Computed values

Calculations on IrPt3Si2 (P-4m2) with PBEsol yield an atomic volume of 15.0 Å3/atom.
With r2SCAN, we obtain for Rb2Bi4O11 (C2/m) an atomic volume of 18.3 Å3/atom.
With r2SCAN, we obtain for Si24O48(O2) (#160) an atomic volume of 22.7 Å3/atom.
Calculations on Ti6Ru7Al (#148) with r2SCAN yield an atomic volume of 14.2 Å3/atom.
Calculations on Li8Cu6Te7 (#146) with r2SCAN+rVV10 yield an atomic volume of 18.9 Å3/atom.
With r2SCAN, we obtain for GaZr3N3 (#57) an atomic volume of 13.9 Å3/atom.
Calculations on NbFeOsAl (#216) with r2SCAN yield an atomic volume of 13.9 Å3/atom.
With r2SCAN, we obtain for La3ScNi3Pt (#25) an atomic volume of 21.8 Å3/atom.
Calculations on Sc4Hf3Zr2C6N2HF (#160) with r2SCAN yield an atomic volume of 12.2 Å3/atom.
With r2SCAN, we obtain for Al4SiO8 (#14) an atomic volume of 8.3 Å3/atom.
With r2SCAN, we obtain for Mo7TcGe8Si8 (I4mm) an atomic volume of 14.2 Å3/atom.
Calculations on Ti3C (#71) with r2SCAN yield an atomic volume of 14.6 Å3/atom.
Calculations on Ni5Pt3 (P3m1) with r2SCAN yield an atomic volume of 12.7 Å3/atom.
Calculations on Al2TiO5 (Cc) with r2SCAN yield an atomic volume of 9.3 Å3/atom.
With r2SCAN+rVV10, we obtain for RbNaLi6Si8O20 (#12) an atomic volume of 12.5 Å3/atom.
With r2SCAN, we obtain for MgHfPt5 (#123) an atomic volume of 17.0 Å3/atom.